Ag2Al2SSe3 [C2] by DFT-HSE06 => density 4.680 g/cc, mean nearest-neighbor separation 2.393 angstrom, lattice constant a 12.26 angstrom, lattice parameter b 5.980 angstrom, lattice parameter c 5.907 angstrom, cell angle beta (conventional cell) 118.0 deg
Mg3ZnSn2O8 [R-3m] by DFT-r2SCAN => density 5.278 g/cc, mean nearest-neighbor separation 2.002 angstrom, lattice constant a 6.084 angstrom, lattice parameter c 14.83 angstrom, average distance from the Sn site to its 4 nearest neighbors 1.969 angstrom
Ni5Fe [P4/mmm, No. 123] by DFT-r2SCAN => density 9.002 g/cc, mean nearest-neighbor separation 2.463 angstrom, lattice constant a 2.477 angstrom, lattice parameter c 10.50 angstrom, average distance from the Fe site to its 12 nearest neighbors 2.496 angstrom
SnZrSeTe3 [P3m1, No. 156] by r2SCAN+rVV10 => density 6.180 g/cc, mean nearest-neighbor separation 2.888 angstrom, lattice constant a 3.881 angstrom, lattice parameter c 13.84 angstrom, average distance from the Sn site to its 6 nearest neighbors 2.982 angstrom
titanium mononitride (TiN) [Cm, No. 8] by DFT-r2SCAN => density 4.865 g/cc, mean nearest-neighbor separation 2.033 angstrom, lattice constant a 7.126 angstrom, lattice parameter b 2.953 angstrom, lattice parameter c 4.014 angstrom, cell angle beta (conventional cell) 90.48 deg; vs measured: TiN (B1, Fm-3m): density = 5.39 g/cm³ (298 K, composition about TiN0.97)
Ga3BN4 [P-43m] by DFT-HSE06 => density 5.875 g/cc, mean nearest-neighbor separation 1.747 angstrom, lattice constant a 4.273 angstrom, average bond length from Ga to its 4 closest atoms 1.932 angstrom, average bond length from B to its 4 closest atoms 1.637 angstrom
PbKF3 [Pmmn, No. 59] by DFT-r2SCAN => density 4.929 g/cc, mean nearest-neighbor separation 2.290 angstrom, lattice constant a 4.551 angstrom, lattice parameter b 5.852 angstrom, average bond length from Pb to its 4 closest atoms 2.237 angstrom
ordered HgS0.8Te0.2 [R3m, No. 160] by DFT-r2SCAN => density 7.517 g/cc, mean nearest-neighbor separation 2.589 angstrom, lattice constant a 4.277 angstrom, lattice parameter c 52.65 angstrom, average distance from the Hg site to its 4 nearest neighbors 2.628 angstrom